HSE run on ordered Zn0.25Cd0.75S0.25Te0.75 [R3m] finished: enthalpy of mixing ΔH_mix from the P-43m end members Cd4STe3 and Zn4STe3 = 6.784 meV/atom